PbTiWO₆ (space group P3̄1c) by HSE06 hybrid DFT → calculated Eg 2.84 eV
Y₂RhIn₈ (space group P4/mmm) by r2SCAN meta-GGA → calculated Eg 0.00 eV
AgCuCo₂F₈ (space group Cmmm) by HSE06 hybrid DFT → calculated Eg 0.41 eV
C₄H₂N₃S₂ (space group P1̄) by HSE06 hybrid DFT → calculated Eg 0.92 eV
Na₂S₅ (space group Pba2) by HSE06 hybrid DFT → calculated Eg 2.53 eV
KRhSnO₄ (space group Imma) by HSE06 hybrid DFT → calculated Eg 3.07 eV
K₂OsF₆ (space group P3̄m1) by HSE06 hybrid DFT → calculated Eg 2.28 eV
Ag₃NpI₈ (space group R3̄m) by r2SCAN+rVV10 → calculated Eg 0.00 eV
Co₂PdPt₈ (space group C2/m) by HSE06 hybrid DFT → calculated Eg 0.00 eV
Ge₂Sb₂Se₅ (space group P3̄m1) by HSE06 hybrid DFT → calculated Eg 0.00 eV
BaPtNpO6 (space group P312) by HSE06 hybrid DFT → calculated Eg 2.96 eV
NpCl₅ (space group I4/m) by HSE06 hybrid DFT → calculated Eg 2.85 eV
Ac₂SnBr₈ (space group C2/m) by HSE06 hybrid DFT → calculated Eg 3.36 eV
Na2LaHgF8 (space group P-1) by HSE06 hybrid DFT → calculated Eg 2.11 eV
Pb₂SICl (space group P3m1) by HSE06 hybrid DFT → calculated Eg 2.40 eV
BaGeN₂ (space group I4̄2d) by HSE06 hybrid DFT → calculated Eg 3.68 eV
Na₂PbAt₄ (space group Cmmm) by r2SCAN+rVV10 → calculated Eg 2.61 eV
Zn₃TeO₆ (space group P2₁/c) by HSE06 hybrid DFT → calculated Eg 3.22 eV
Na₂MoF₈ (space group P1) by HSE06 hybrid DFT → calculated Eg 4.43 eV
Li₂Ba₃UO₆ (space group C2/m) by HSE06 hybrid DFT → calculated Eg 0.00 eV
KTlSr₂Br₆ (space group R3) by HSE06 hybrid DFT → calculated Eg 5.04 eV
Sc₂Pd₂Al (space group Immm) by r2SCAN meta-GGA → calculated Eg 0.00 eV
PtBi₂S (space group R3̄m) by HSE06 hybrid DFT → calculated Eg 0.00 eV
Rb₄Np₃PuS₈ (space group R3̄m) by r2SCAN+rVV10 → calculated Eg 0.60 eV
BaAu2SnSi (space group P4/nmm) by HSE06 hybrid DFT → calculated Eg 0.00 eV
Tl₂AgInF₆ (space group Fm3̄m) by HSE06 hybrid DFT → calculated Eg 3.88 eV
CsLaTe4 (space group P4/nbm) by r2SCAN+rVV10 → calculated Eg 0.71 eV
GdCu₃(OH)₆Cl₃ (space group P3̄m1) by HSE06 hybrid DFT → calculated Eg 3.97 eV
Ba₃WO₆ (space group Fm3̄m) by HSE06 hybrid DFT → calculated Eg 4.09 eV
CaB2C2 (space group I4/mcm) by HSE06 hybrid DFT → calculated Eg 1.00 eV
C₁₀H₁₆N₆NiO₆ (space group P2₁/c) by r2SCAN+rVV10 → calculated Eg 1.48 eV
MgHf2Zr3N6 (space group C2/m) by HSE06 hybrid DFT → calculated Eg 0.00 eV